Calculations on Zr3In2Al (P4/mmm, tetragonal) with WC yield a DOS within ~0.4 eV of E_F of 0.724 states/eV per atom. With GAM, we obtain for Co4Pd3Ni3 (P3m1, trigonal) a DOS within ~0.4 eV of E_F of 1.151 states/eV per atom, an electron spin polarization in an energy window around E_F of -73.51 % and a highest spin moment of any atom of 1.995 μ_B. With r2SCAN+SOC, we obtain for TaIrRhZn (I-4m2) a DOS within ~0.4 eV of E_F of 0.282 states/eV per atom. Calculations on Zr substituting for Al in purple plague (AuAl2) (Fm-3m) (1 in 32) with GGA-PBEsol (remark: doubtful) yield a DOS within ~0.4 eV of E_F of 0.331 states/eV per atom. Calculations on Sn substituting for Al in NbCo3Ni3Al (Amm2) (1 in 4) with AM05 yield a DOS within ~0.4 eV of E_F of 1.027 states/eV per atom, an electron spin polarization in an energy window around E_F of -36.74 %, a net spin magnetisation per cell of 10.5 μ_B and a highest spin moment of any atom of 0.971 μ_B. Calculations on Zn substituting for Au (10-fold site) in MgAu5As (P4/mmm) (1 in 20) with r2SCAN+rVV10 yield a DOS within ~0.4 eV of E_F of 0.339 states/eV per atom. With r2SCAN+SOC, we obtain for a Hg_Al center (next to 8 Al and 4 Nb) in ordered TiTa0.5Nb0.5Al6 (P4/mmm, tetragonal) (dopant: Hg, 4.17%) a DOS within ~0.4 eV of E_F of 0.332 states/eV per atom. With OFR2, we obtain for a Pb_Ga center in ScPd2Ga (Fm-3m, cubic) (dopant: Pb, 25%) a DOS within ~0.4 eV of E_F of 0.500 states/eV per atom. With HSE, we obtain for a Sb_Sn center in L12 Pt3Sn (sublattice concentration 1/8) a DOS within ~0.4 eV of E_F of 0.211 states/eV per atom. With LDA, we obtain for HfNb5B4 (P4/m, tetragonal) a DOS within ~0.4 eV of E_F of 0.426 states/eV per atom. With GGA-PBEsol, we obtain for a neutral vanadium antisite on the iron site in VFePt2 (P4/mmm, tetragonal) (supercell of 32 atoms) (remark: doubtful) a DOS within ~0.4 eV of E_F of 0.872 states/eV per atom, an electron spin polarization in an energy window around E_F of -46.99 %, a net spin magnetisation per cell of 8.889 μ_B and a highest spin moment of any atom of 2.510 μ_B. With MS-PBEl, we obtain for Pt5ZnAl2 (Cmmm, orthorhombic) a DOS within ~0.4 eV of E_F of 0.206 states/eV per atom. With GGA-PBEsol, we obtain for Ga substituting for In in CaLaZnIn (F-43m) (1 in 8) a DOS within ~0.4 eV of E_F of 0.620 states/eV per atom. Calculations on Mg2Au9Ag (P4/mmm, tetragonal) with r2SCAN+SOC yield a DOS within ~0.4 eV of E_F of 0.296 states/eV per atom. Calculations on a neutral V_Ti center in Ti2TaRu6Al3 (P-3m1, trigonal) (supercell of 36 atoms) with GGA-PBEsol yield a DOS within ~0.4 eV of E_F of 0.703 states/eV per atom. Calculations on a Cd_Ir center in pyrite-type iridium(IV) oxide (dopant: Cd, 25%) with HSE yield a DOS within ~0.4 eV of E_F of 0.280 states/eV per atom.